Calculated properties

| compound | system | theory | remark | result |
|---|---|---|---|---|
| Cp2Ru + O₂ thermal ALD of Ru on an Ru(101̄1) substrate | doses: 10 Pa for 2 s then 100 Pa for 10 s, with 5 s purges | a mean-field microkinetic model on rev-vdW-DF2 (worse than guessing on published processes) | this model missed its lab check; the model has no sink for the precursor's carbon, so any that stays limits growth; saturation is unsure, as dense layers rebuild the surface; self-limited growth | net number of Ru atoms deposited per unit area per cycle at 200 °C 1.2 atoms/nm²; net number of Ru atoms deposited per unit area per cycle at 300 °C 2.1 atoms/nm²; net number of Ru atoms deposited per unit area per cycle at 400 °C 2.6 atoms/nm² |
| thermal ALD of RuSi on Ru/Si-terminated CsCl-type RuSi(110) from Ru(dmbd)(CO)3, then SiCl4, then H2 | doses: 10 Pa for 2 s then 100 Pa for 10 s then 100 Pa for 10 s, with 5 s purges, dmbd: 2,3-dimethylbutadiene | a mean-field microkinetic model on optB88-vdW//rev-vdW-DF2 (worse than guessing on published processes) | this model missed its lab check; growth from the precursor alone may be false; the model has no sink for the precursor's carbon, so any that stays limits growth; some by-products' volatility is assumed; no growth of RuSi, with solid C favoured; that may be false, as this functional puts deposition too far uphill | net number of Ru atoms deposited per unit area per cycle at 200 °C 0.00 atoms/nm²; net number of Si atoms deposited per unit area per cycle at 200 °C 0.00 atoms/nm² |